KCeCr2O8 (P-3m1) by r2SCAN+U => magnetization 0.053 T
BiCrNbO6 (Cmm2, #35) by r2SCAN+U => electron effective mass me* along the a direction 0.79 m0, b-axis electron effective mass 0.82 m0, me*[001] 1.2 m0
RbTlNiBr6 (P312, #149) by r2SCAN+U+rVV10 => energy above the ground-state hull 42 meV/atom, mass density 4.48 g/cm³, energy of formation including the spin-orbit interaction -0.893 eV per atom
Au4In2Ga (Cmcm, #63) by DFT-r2SCAN => absorptive part of the interband relative permittivity at 0.5 eV 121, absorptive part of the interband relative permittivity at 0.75 eV 74, absorptive part of the interband relative permittivity at 1 eV 55, absorptive part of the interband relative permittivity at 1.25 eV 36, absorptive part of the interband relative permittivity at 1.5 eV 28, absorptive part of the interband relative permittivity at 2 eV 17
TaNb2B6 (P6/mmm, #191) by DFT-r2SCAN => EFG Vzz (Ta) 10.7 ×10²¹ V/m², EFG asymmetry parameter η at the Ta site 0.00, abs(CQ) for Ta 822 MHz, highest-frequency Ta NQR line 176 MHz, EFG Vzz (Nb) 4.45 ×10²¹ V/m², EFG asymmetry parameter η at the Nb site 0.00
Ti2NiN (Cmcm) by DFT-r2SCAN => formation energy -1.15 eV per atom
Na2ScInSe4 (P2/m) by DFT-r2SCAN => energy above the ground-state hull 17 meV/atom, cohesion energy 3.75 eV per atom, mass density 4.59 g/cm³
Sr2Ge3 (Cmcm, #63) by DFT-r2SCAN => formation energy -0.57 eV per atom
Ga2Te3 (Cc) by r2SCAN+rVV10 => me* 0.30 m0; vs measured: Ga2Te3 (α, cubic, F-43m): electron mass = 0.39 m_e
BaPbCu2F8 (I422, #97) by r2SCAN+U => Cu spin moment magnitude (with SOC) 0.78 μB
KHgMnBr5 (C2/c, #15) by r2SCAN+U+rVV10 => n(Br 4p) per atom summed over filled states 5.6, centre of gravity of the occupied Br 4p states with respect to the top of the valence band -1.57 eV
Y2CuAuSi2 (P-6m2, #187) by DFT-r2SCAN => compression modulus 104 GPa
LiBiMnCl6 (P-31c, #163) by r2SCAN+U+rVV10 shifted to the HSE06 gap => optical absorption edge at 1 μm⁻¹ (direct transitions only) 4.71 eV, calculated E_onset − Eg 0.08 eV, optical absorption edge at 10 μm⁻¹ (direct transitions only) 4.96 eV, direct optical absorption coefficient α at λ = 589 nm 0.00 per μm, ideal solar cell efficiency for a 0.5 μm thick absorber with direct absorption only 0.0 %
NbOF3 (P-1, #2) by r2SCAN+rVV10 => electron effective mass in a direction tilted 2 degrees from the c axis 1.5 m0, effective electron mass along a direction 14° from [010] 13 m0
Ca2GaSbO6 (P21/c) by DFT-r2SCAN => formation energy -2.49 eV per atom
Ag14Sn2Se9 (P-1) by DFT-r2SCAN => centre of gravity of the occupied Se 4p states with respect to the top of the valence band -2.86 eV
CdSb2H4F16 (P-1, #2) by r2SCAN+rVV10 => n(H 1s) per atom summed over filled states 0.3, centre of gravity of the occupied H 1s states with respect to the top of the valence band -5.40 eV, n(F 2p) per atom summed over filled states 5.6, centre of gravity of the occupied F 2p states with respect to the top of the valence band -1.61 eV
FrEu2Cr2F11 (I4/mmm) by r2SCAN+U => calculated full band gap of the gapped spin channel 1.38 eV
KSc2InS4 (P-6m2) by DFT-HSE06 => calculated electronic band gap 1.84 eV
AgScW2O8 (C2/c, #15) by DFT-r2SCAN => E(VB) − E(VB−1) 0.00 eV
Ti3PtAl2N (Fd-3m) by DFT-r2SCAN => average Ti Bader charge 1.34 e, average Pt Bader charge -4.20 e, average Al Bader charge 1.05 e, average N Bader charge -1.92 e
La2IrPd3Ga4 (P-4m2, #115) by DFT-r2SCAN => elastic stiffness constant C11 156 GPa, elastic stiffness constant C12 81.7 GPa, elastic stiffness constant C13 104 GPa, elastic stiffness constant C33 146 GPa, elastic stiffness constant C44 38.6 GPa, elastic stiffness constant C66 15.7 GPa
MgPt2In2 (Pmmn, #59) by DFT-r2SCAN => unscreened plasma frequency 6.39 eV, RMS Fermi velocity 8.79 ×10⁵ m/s, bulk resistivity × electron mean free path 11.0 ×10⁻¹⁶ Ω m², minimum plasma energy ħω_p 5.57 eV, largest intraband plasma frequency 7.03 eV, best-axis ρλ 9.21 ×10⁻¹⁶ Ω m²
ScBeB4 (Pbam, #55) by DFT-r2SCAN => lightness (L*) 72, colour parameter a* 4, b* value 4, colour coordinate C* (CIELAB) 6
Cs2KSbCl6 (P2_1/c, #14) by r2SCAN+rVV10 => average Cs Bader charge 0.88 e, average K Bader charge 0.85 e, average Sb Bader charge 1.72 e, average Cl Bader charge -0.72 e
ScZr2Zn6 (P6/mmm, #191) by DFT-r2SCAN => average Sc Bader charge 1.53 e, average Zr Bader charge 1.36 e, average Zn Bader charge -0.71 e
HgZn2S3 (Fdd2, #43) by DFT-r2SCAN => elastic stiffness constant C11 114 GPa, elastic stiffness constant C12 38.0 GPa, elastic stiffness constant C13 60.2 GPa, elastic stiffness constant C22 117 GPa, elastic stiffness constant C23 60.2 GPa, elastic stiffness constant C33 91.0 GPa
Nb3Si2 (P4/mbm, #127) by DFT-r2SCAN => minimum Si–Si interatomic distance 2.42 Å, closest Nb–Si contact distance 2.59 Å
Ba4As2BrCl (P2/m, #10) by r2SCAN+rVV10 => formation energy -1.96 eV per atom
RbCuIn2Br8 (R-3, #148) by DFT-r2SCAN => r2SCAN-calculated gap in the absence of spin-orbit effects 1.31 eV
V4FeGaC2 (P-6m2, #187) by DFT-r2SCAN => intensity reflection coefficient at 450 nm 51 %, intensity reflection coefficient at 550 nm 52 %, intensity reflection coefficient at 633 nm 57 %, intensity reflection coefficient at 650 nm 58 %
Sc2HfNi4Ge2Si2 (Immm, #71) by DFT-r2SCAN => ⟨ε2^inter⟩ (800–2500 nm) 26